Simulation summary

Formula  System  Theory  Remark  Transition level above valence band of Si0.25Ge0.75 (+2/+1) [eV]  Transition level above valence band of Si0.25Ge0.75 (+2/0) [eV]  Transition level above valence band of Si0.25Ge0.75 (+1/0) [eV]
O vacancy in the interface region of SiO₂ on relaxed Si₀.₂₅Ge₀.₇₅(001)  1.6 Å into the amorphous SiO2 from interface 2, at a site bonded to 2 Si  HISS  one site in one model; one charge is only metastable; the same calculation in HSE06 missed its lab check  -0.03  -1.23  -2.43